{"formula": "Ca3Hf2ZrN6", "sg": "C2/m", "xc": "PBEsol", "bulk modulus B_0 [GPa]": 178}
{"formula": "orthorhombic K2NaLiTeSe", "sg": "I2_12_12_1", "xc": "HSE06", "remark": "doubtful: it includes the strain energy of another functional's geometry", "alloy formation enthalpy from the P-4m2 parent compounds K2NaLiTe2 and K2NaLiSe2 [meV per atom]": 10.87}
{"formula": "orthorhombic W-Pd compound W4Pd", "sg": "Fmmm", "xc": "vdW-DF3-opt2", "electronic density of states near the Fermi level (within about 0.2 eV) [states/eV per atom]": 0.574}
{"formula": "tetragonal gold aluminum sulfide AuAlS2", "sg": "I4/mcm", "case": "cell parameters taken from InAlS2", "xc": "WC", "theoretical band gap E_g [eV]": 0.00}
{"formula": "tetragonal strontium silver lead sulfide SrAg2PbS4", "sg": "I-42m", "case": "-0.75% [100] uniaxial strain", "xc": "TM", "electronic density of states near the Fermi level (within about 0.2 eV) [states/eV per atom]": 0.560}
{"formula": "NbWRu6Si4", "sg": "I4/mmm", "xc": "optB86b-vdW", "electronic density of states near the Fermi level (within about 0.4 eV) [states/eV per atom]": 0.515, "alloy formation enthalpy from the P4/mmm parent compounds WRu3Si2 and NbRu3Si2 [meV per atom]": -0.736}
{"formula": "orthorhombic LiInSi2O6", "sg": "C222", "xc": "SCAN+rVV10", "theoretical minimum direct energy gap [eV]": 4.251}
{"formula": "cubic Ti-Hf-Nb-Ir compound TiHfNbIr", "sg": "F-43m", "xc": "WC", "electronic density of states near the Fermi level (within about 0.2 eV) [states/eV per atom]": 1.115, "average band velocity magnitude at E_F [10⁵ m/s]": 3.708}